Simulation summary

- Pt adatom at a close-packed Al(100) step: r²SCAN+rVV10 (remark: this method missed its lab check on barriers) hopping barrier on the upper terrace 0.013 eV, hopping barrier along the step's foot 0.806 eV, barrier for descending the step by a hop, from its upper edge 1.968 eV, Ehrlich-Schwoebel barrier by a hop (descent saddle less terrace saddle) -0.165 eV, barrier for descending the step by exchange, from its upper edge 0.347 eV, Ehrlich-Schwoebel barrier by exchange (descent saddle less terrace saddle) -1.785 eV
- AlGa3P4 (space group P-43m), Cr_i, ordered phase of the alloy: HSE06 hybrid DFT (remark: a lower state may be missing; a less sure level; less sure for a partly filled d or f shell; a charge may not be stable; this method missed its lab check) transition level above valence band (+2/+1) 0.11 eV, transition level below conduction band (+2/+1) 2.17 eV
- ZrHfO4 (space group Pc), C_O–Mg_Hf pair, polar orthorhombic phase, Hf and Zr in alternate (001) planes, charge +1, spin 1/2, on the O site with 2 Hf and 1 Zr at a mean 2.11 Å, about C1 symmetry, nucleus: Mg with 6 O at 1.95 to 2.31 Å and 1 C at 2.23 Å, part of the defect, 2.23 Å from the atom with the most spin: r²SCAN on HSE06 geometries (remark: this charge is never the stable one; the isotropic part lacks core polarization) isotropic ²⁵Mg hyperfine coupling a 1.21 MHz, axial ²⁵Mg hyperfine coupling b (A∥ = a + 2b) -0.63 MHz
- Si2H6* → SiH3SiH2* + H* on Mo(321) precovered with 7.2 Cl/nm², slab area 1.11 × 10⁻¹⁴ cm² per cell: harmonic transition-state theory on rev-vdW-DF2 (remark: this method missed its lab check on clean surfaces' barriers; the layer rearranges into a higher form than its reference, and a lower one may exist; an adsorbate has partly split; an adsorbed state may be short-lived) log10 of the backward rate constant in s⁻¹ (300 °C, per site at unit coverages) 0.2
- aqueous reaction [Ta(HPO4)(OH)4(H2O)]⁻ + H3PO4 → [Ta(HPO4)(H2PO4)(OH)3]⁻ + 2 H2O, ligand, in any protonation state: phosphate: PBE0-D3(BJ)/SMD//B3LYP-D4 with no outer waters (remark: not checked against measurements, and ωB97M-V/SMD's mean absolute error on binding constants is 9.3 log units) log10 of the equilibrium constant at 25 °C 8.6
- Cl on O's site in amorphous In-Zn oxide (In:Zn = 1:3), at an O site originally bonded to Zn at 1.92 Å, Zn at 2.15 Å, In at 2.17 Å, In at 2.43 Å, Fermi level at the conduction band minimum, against ½Cl2 and ½O2: HSE06 (relaxed in HSE06) (remark: a learned potential made the glass; not checked against measurements; one site in one model; includes a lasting rearrangement of the glass) formation energy (charge +1) 1.36 eV
- gaseous Ru(CO)3(N2), name: tricarbonyl(dinitrogen)ruthenium: binary-encounter-Bethe (BEB) theory on G0W0 levels//ωB97X-D3(BJ) (remark: not checked against measurements) total electron-impact ionization cross section at 8 eV 0.0266 Å², total electron-impact ionization cross section at 10 eV 0.743 Å², total electron-impact ionization cross section at 12 eV 1.74 Å², total electron-impact ionization cross section at 15 eV 3.05 Å², total electron-impact ionization cross section at 20 eV 6.25 Å², total electron-impact ionization cross section at 30 eV 11.7 Å²
- amorphous In-Zn-O with In:Zn = 1:5, Zn atom (bonded to 4 O; 3.09 Å from the defect) at interstitial H (charge +1; as a hydroxyl; nearest metals Zn at 2.2 Å, Zn at 2.3 Å, Zn at 2.5 Å, Zn at 2.8 Å and Zn at 2.9 Å): r2SCAN meta-GGA (remark: not checked against measurements; a learned potential made the glass; without the cell's charged background, about 0.2 eV higher per unit of positive charge; with the core hole its sign may differ) initial-state Zn 1s binding-energy shift (relative to its element's mean in the defect-free film) -0.20 eV, initial-state Zn 1s binding-energy shift (relative to the same atom without the defect) -0.08 eV
- C11b WSi2 with Cu substituted on Si sites at the (114)[1-10] symmetric tilt grain boundary, 1 solute atom per 0.82 nm²: r2SCAN meta-GGA (remark: not checked against measurements) free-surface segregation energy from a substitutional site in bulk WSi2 (negative if bound) (solute at its most stable site on either fracture surface) -0.17 eV
- aqueous cleavage of the Hf-N bond of Hf(NH2)3-NHHf(NH2)3 (a cluster model of a nitrogen-rich nitride of Hf) by HF2⁻, extra explicit waters: 3, etchant: 1 M, path: new group binds to the metal first: LC-ωPBE-D3(BJ)/SMD//B3LYP-D4 (remark: this method missed its lab check; includes the metal's uptake of water; the metal may hold too few waters; forms with a further bridge, which can be much lower, were left out) Gibbs energy of the fourth transition state relative to the separated reactants (H transfer, 25 °C) -410.6 kJ/mol, Gibbs energy of the fourth intermediate relative to the separated reactants (with the bond whole and a new group other than water on the metal, 25 °C) -428.5 kJ/mol, Gibbs energy of the fifth transition state relative to the separated reactants (Hf-N breaks, 25 °C) -393.4 kJ/mol
- α-cristobalite SiO2(101) with 4.9 single silanols per nm², band of the torsion of OH bonded to Si (mixed with the C-O stretch of O bonded to Al and C; Al-O stretch of O bonded to Al and C; the higher in wavenumber of 2 such; one mode per cell) at the reacting site after the step O-SiMe3* + AlMe2(OiPr) → O-AlMe(OiPr)* + SiMe4 (earlier: SiMe3(NMe2) binds at O-H and loses NMe2 as HNMe2), 1.6 nm² cell: DFT (PBEsol) (remark: not checked against measurements; the product may have lower forms; rough, from few k-points) infrared intensity (per cell, summed over both in-plane directions) 230 km/mol
- RuSi (space group Pm-3m), Cr_Ru: r2SCAN meta-GGA (remark: not checked against measurements; may not be converged with the cell's size) solution energy (against bulk Cr and bulk Ru) 1.02 eV